First-principles data

Within HSE06+D3, CFN [P4/nmm, tetragonal] is found to have an average volume per atom of 18.1 Å³/atom.

HfTi2VO8 [C222, orthorhombic] (+1.6% biaxial strain in the (100) plane) was studied in DFT-PBEsol, where its DOS within ~0.4 eV of EF equals 0.328 states/eV per atom, its spin polarisation in the vicinity of the Fermi level equals 86.91 %, its maximum atom-resolved spin moment equals 0.885 μB, its energy relative to the unstrained structure equals 3.513 meV/atom and its half-trace of the in-plane stress tensor (compression negative) equals 3.168 GPa.

Within PBEsol+DMFT, Re3FePdNi3 [P4mm, tetragonal] is found to have a highest long-lived on-site d-electron moment in the paramagnetic (PM) phase of 2.607 μB and a max. instantaneous d moment of 2.828 μB.

Within DFT (LDA), indium monobismuthide (InBi) [P2_1/m, monoclinic] is found to have a DOS within ~0.4 eV of EF of 0.506 states/eV per atom.

Within PET-OMat-S+D3(BJ) (machine-learned potential), Na4HgP2 [R-3m, rhombohedral] (-1.5% uniaxial strain along [0001]) is found to have an energy relative to the unstrained structure of 1.190 meV/atom and a uniaxial normal stress (compression negative) of -1.026 GPa.

Within PET-MAD-S 1.6 (machine-learned potential), Sr2OPo [P4/nmm, tetragonal] is found to have a lowest zone-center optical phonon frequency (negative if imaginary) of 38.36 cm-1.

Within GFN1-xTB (tight binding), NbSi7C8 [P3m1] is found to have an average volume per atom of 11.6 Å³/atom.

Within DFT-r2SCAN, Ru4CuGa5 [P4/mmm, tetragonal] is found to have a DOS within ~0.2 eV of EF of 0.575 states/eV per atom, a Hill shear modulus of 86.76 GPa, an E_Hill of 227.3 GPa, a stiffness matrix element C11 of 291.3 GPa, a stiffness matrix element C12 of 158.9 GPa and a stiffness matrix element C13 of 146.3 GPa.

Ti2SiGeO8 [I-4m2, tetragonal] was studied in MACE-MPA-0+D3(BJ) (machine-learned potential), where its average volume per atom equals 10.2 Å³/atom.

Within DFT-HSE06, HfTi2Se6 [C2/m, monoclinic] (-2.4% biaxial strain in the (001) plane) (remark: doubtful) is found to have a calculated band gap of 0.37 eV.

Within revTPSS, TaCrW2C3 [R3m, rhombohedral] is found to have a DOS within ~0.2 eV of EF of 0.553 states/eV per atom.

Within DFT-PBEsol, GdCoPbSi2 [Aem2] (at 2.5 GPa) is found to have an average volume per atom of 18.1 Å³/atom.

Within DFT-r2SCAN, MoRu5 [Cmmm] (at 3 GPa) is found to have a R at 589 nm of 70.94 %, a 589 nm refractive index of 3.675, a k at 589 nm of 5.361, a 193 nm refractive index of 0.754 and a k at 193 nm of 2.643.

NaLi2Ba3SbBi2 [Imm2, orthorhombic] was studied in DFT-r2SCAN, where its effective mass of electrons equals 0.30 m_e.

Within SevenNet-0 (machine-learned potential), In5AlN3As3 [P3m1, trigonal] (remark: without LO-TO splitting) is found to have a top zone-centre optical mode of 473 cm-1.

MgSnP2O8 [C2/m, monoclinic] (+0.5% biaxial strain in the (010) plane) was studied in MS-B86bl, where its calculated direct band gap equals 3.583 eV.

Within SevenNet-0 (machine-learned potential), BaCa2GaO4F [I4/mcm, tetragonal] is found to have a ΔEf of -2.83 eV per atom.

HfTaCN [P3m1, trigonal] was studied in DFT-PBEsol, where its ΔEf equals -0.79 eV per atom.

K4TlInCl6 [C2/m, monoclinic] was studied in PET-OMAD-S (machine-learned potential), where its average volume per atom equals 30.7 Å³/atom.

Co4PtNi4 [I4/mmm] (-1.2% uniaxial strain along [100]) was studied in DFT-r2SCAN, where its net magnetization equals 1.18 μB/atom.

Hf2Ir2Co2InGa [P-4m2, tetragonal] (+2% biaxial strain in the (001) plane) was studied in DFT-r2SCAN, where its length of lattice vector a equals 4.665 angstrom, its c-axis length equals 5.845 angstrom, its density equals 13.62 g/cm³, its average nearest-neighbor distance ⟨dNN⟩ equals 2.720 angstrom, its d_min(Ir–first shell) equals 2.738 angstrom and its maximum first-shell Ir–neighbour separation r_max equals 3.301 angstrom.

SnO2 [I-42d] was studied in DFT-HSE06, where its length of lattice vector a equals 5.808 angstrom, its c-axis length equals 8.291 angstrom, its density equals 3.580 g/cm³ and its average nearest-neighbor distance ⟨dNN⟩ equals 1.932 angstrom. Measurements on SnO2 (P42/mnm) find a density of 7 g/cm³ (288 to 298 K).

Within DFT-PBEsol, Rb2KNaCu2Sb2 [Pm] (remark: doubtful: it relaxed to a cell whose proportions differ from the given one's by over 8%) is found to have an effective mass of electrons of 0.49 m_e.

Within TM, Al4N2AsSb [Pmm2, orthorhombic] is found to have a DOS within ~0.2 eV of EF of 0.202 states/eV per atom.